GaAs(110) clean surface, reaction Te(C2H5)2(g) → TeC2H5* + C2H5* (dissociative adsorption; TeC2H5 goes to the Ga atom and C2H5 to the As atom) at two bonded surface atoms (bare Ga and bare As), 1.35 nm² supercell by r²SCAN+rVV10 → d(Te-Ga) of the new bond, product 2.58 Å, d(C-As) of the new bond, product 1.99 Å